First-principles data

We ran DFT-r2SCAN on NaAgCdSe2 (sodium silver cadmium selenide) (P3m1) (remark: doubtful: the gap is so narrow that the bands may be inverted) and found that its average electron effective mass is 0.10 m₀.
We ran DFT-HSE06 on v(S)^{0} (site 1 of 3) in ordered Mg0.5Cd0.5S0.75Se0.25 (R3m) (32-atom cell) and found that its calculated width of the largest electronic gap close to EF is 2.205 eV and its calculated E_LUMO − E_HOMO is 2.205 eV.
We ran SOGGA on v(Zn)^{0} (site 3 of 3) in ordered Cd0.625Zn0.375S (P3m1) (48-atom cell, from the pure elements) (remark: doubtful: it includes the strain energy of another functional's geometry) and found that its ΔEf is 4.1 eV.
We ran WC on Nb(Al) in L21 TiCo2Al (25% Nb) and found that its mean density of states in a window of roughly ±0.4 eV centred on EF is 0.830 states/eV per atom, its spin polarization near EF is 24.11 %, its net μ_spin per cell is 5.523 Bohr magnetons and its maximum local spin moment is 0.796 Bohr magnetons.
We ran WC on v(Se)^{0} (site 5 of 8) in ordered Hg0.125Zn0.875Se (Pm) (32-atom cell) and found that its calculated width of the largest electronic gap close to EF is 0.968 eV and its calculated E_LUMO − E_HOMO is 0.968 eV.
We ran DFT-PBEsol on the U-W compound U2W (I4/mmm) and found that its formation energy is 0.2 eV per atom.
When Sr(i)^{0} in Sr-Ru-Ir-Ga compound SrRu2IrGa4 (R-3m) (32-atom cell) is calculated with DFT-r2SCAN, the maximum host-atom displacement Δr_max is 0.404 Å.
We ran MACE-MPA-0 (machine-learned potential) on the Nb-Ru compound Nb4Ru (C2/m) and found that its bulk elastic modulus is 227 GPa.
We ran DFT-HSE06 on Si(P) in potassium difluorophosphate (Pnma) (1 in 4) and found that its ΔE_sub is 1.2 eV.
We ran DFT-HSE06 on the La-Pd-In-Sn compound La2Pd3InSn4 (P-4m2) and found that its mean density of states in a window of roughly ±0.4 eV centred on EF is 0.324 states/eV per atom.
We ran DFT-PBEsol on ordered Cs0.75Rb0.25BrF (Amm2) and found that its atomic volume is 29 Å^3/atom.
When the (100) face of Cu-In compound CuIn (I4/m) (4.7 Å film) is calculated with DFT-HSE06 (remark: doubtful: it includes the strain energy of another functional's geometry), the surface formation energy is 0.8 J/m².
We ran DFT-r2SCAN on Co(Ga) (site 2 of 2) in beta-gallium(III) selenide (1 in 12) and found that its net μ_spin per cell is 2 Bohr magnetons and its maximum local spin moment is 2.207 Bohr magnetons.
We ran DFT (LDA) on Zr2Hf4SeS (Amm2) (remark: doubtful: it includes the strain energy of another functional's geometry) and found that its mixing enthalpy with respect to Cmcm ZrHf2S and Cmcm ZrHf2Se is 2.661 meV per atom.
When Ca3YAl8 (P3m1) is calculated with TASK, the mean density of states in a window of roughly ±0.4 eV centred on EF is 0.441 states/eV per atom.
We ran DFT-r2SCAN on ordered Sr0.5Ca0.5InAlTe0.5Se3.5 (P1) (remark: doubtful) and found that its orientationally averaged effective hole mass (harmonic average) is 0.756 m₀.
When the (010) surface of NbRu4CuAl4 (Amm2) (4.2 Å film) is calculated with DFT-r2SCAN, the surface formation energy is 2.3 J/m².
When Ti(i)^{0} in ordered Hf0.75Ti0.25Se2 (P-3m1) (36-atom cell) is calculated with r2SCAN+D3(BJ), the maximum host-atom displacement Δr_max is 0.126 Å.
We ran HISS on the (100) surface of Rh2PdSi2 (P4/mbm) (13.8 Å film) (remark: doubtful: it includes the strain energy of another functional's geometry) and found that its surface formation energy is 2.3 J/m².
When Zn(Al) (next to 4 Al, 2 Nb and 6 Ti) in Ti-Nb-Al compound Ti2NbAl3 (Cmmm) (1 in 18) is calculated with DFT-r2SCAN, the a is 3.974 Å, the b is 11.96 Å, the lattice parameter c is 4.079 Å, the average bond length at the dopant site (12 nearest neighbors) is 2.831 Å and the change in average atomic volume is -0.271 %.
We ran PET-MAD-S 1.6 (machine-learned potential) on Zn4Cd3InGa4 (I4mm) and found that its formation energy is 0.1 eV per atom.
When the (100) face of Sn2MnTe4 (tin manganese telluride) (C2/m) (6.8 Å film) is calculated with DFT-PBEsol, the work function is 4.2 eV.
When YIrSi (yttrium iridium silicide) (Pnma) is calculated with DFT-PBEsol, the mean density of states in a window of roughly ±0.4 eV centred on EF is 0.436 states/eV per atom.
When the (001) face of BaCu2HfSe4 (barium copper hafnium selenide) (I222) (12.7 Å film) is calculated with DFT-r2SCAN, the surface formation energy is 0.2 J/m².